Computed values

Task: estimate the r2SCAN result for As2 Cr1 Mn1 in Pnnm, #58.
Answer: μ_Cr 3.03 μ_B, μ_Mn 3.74 μ_B and μ_As -0.19 μ_B

Q: What does r²SCAN+rVV10 give for Na3Ca2EuBiSb2 in Amm2?
A: The μ_Eu is 6.96 μ_B.

Q: What does r²SCAN+U give for UBrF2 in Cmcm?
A: The μ_U is 2.57 μ_B.

Task: estimate the r2SCAN result for Ni1 Pd1 Pt6 in P4/mmm, #123.
Answer: μ_Ni 1.11 μ_B and μ_Pd 0.17 μ_B

Task: estimate the r²SCAN+rVV10 result for Cs1 Pa1 Pd1 Te3 in P2$_{1}$/m, #11.
Answer: μ_Pd -0.04 μ_B

Q: What does r2SCAN give for F12 La1 Rb2 Zn3 in R$\bar{3}$m, #166?
A: The μ_Zn is 0.12 μ_B.

Task: estimate the r2SCAN result for F12 Fr2 Ra1 Zn3 in R$\bar{3}$m, #166.
Answer: μ_Zn 0.22 μ_B

Task: estimate the r2SCAN result for La1 Pd1 Y2 in Cmcm, #63.
Answer: μ_La 0.15 μ_B, μ_Y 0.14 μ_B and μ_Pd 0.04 μ_B

Task: estimate the r2SCAN result for WNi8Ir2 in P-1.
Answer: μ_W -0.05 μ_B and μ_Ir 0.23 μ_B

Q: What does r²SCAN+U give for Cu2 Eu1 F8 Li1 in I422, #97?
A: The μ_Eu is 5.92 μ_B, the μ_Cu is 0.79 μ_B and the μ_F is 0.04 μ_B.

Q: What does r²SCAN+U give for Fr2KMoF6 in Fm-3m?
A: The μ_Mo is 1.75 μ_B and the μ_F is 0.03 μ_B.

Q: What does r2SCAN give for Ga1 La3 Zn1 in Cmcm, #63?
A: The μ_Zn is -0.04 μ_B.

Task: estimate the r²SCAN+U+rVV10 result for As1 Cl6 Ni1 Rb1 in P312, #149.
Answer: μ_Ni 1.69 μ_B and μ_Cl 0.04 μ_B

Q: What does r2SCAN give for Co1 Ir1 Ni1 Ta1 in Pmmm, #47?
A: The μ_Ta is -0.17 μ_B, the μ_Co is 1.03 μ_B, the μ_Ni is 0.16 μ_B and the μ_Ir is 0.09 μ_B.

Q: What does r2SCAN give for Cr3 Ga2 Mn1 in P4mm, #99?
A: The μ_Mn is 3.47 μ_B.

Task: estimate the r2SCAN result for Hf2 Ir1 Ti3 in P6$_{3}$/mmc, #194.
Answer: μ_Hf 0.05 μ_B, μ_Ti 0.17 μ_B and μ_Ir -0.06 μ_B

Q: What does r2SCAN give for F6 Fr2 Gd1 Na1 in Fm$\bar{3}$m, #225?
A: The μ_Gd is 6.84 μ_B.

Q: What does r2SCAN give for Co2NiCuN in P4/mmm?
A: The μ_Co is 1.60 μ_B, the μ_Ni is 0.35 μ_B and the μ_N is 0.12 μ_B.

Q: What does r2SCAN give for Mn1 Ru2 V5 in I4/mmm, #139?
A: The μ_Mn is 1.56 μ_B and the μ_Ru is 0.27 μ_B.

Q: What does r²SCAN+rVV10 give for Cu(C2SO4F3)2·4H2O in P-1?
A: The μ_Cu is 0.72 μ_B.

Q: What does r2SCAN give for Co1 In1 Ni14 in Amm2, #38?
A: The μ_Co is 1.83 μ_B and the μ_In is -0.03 μ_B.

Q: What does r2SCAN give for Rh2Pd3Pt3 in Pmmm?
A: The μ_Rh is 0.94 μ_B.

Q: What does r²SCAN+rVV10 give for As1 Cs2 Pd1 in Cmcm, #63?
A: The μ_Pd is 0.17 μ_B and the μ_As is 0.13 μ_B.

Q: What does r2SCAN give for Co1 Ga2 Ir2 Mn2 V1 in P$\bar{4}$m2, #115?
A: The μ_V is -2.24 μ_B, the μ_Mn is 3.29 μ_B, the μ_Co is 1.34 μ_B and the μ_Ga is -0.04 μ_B.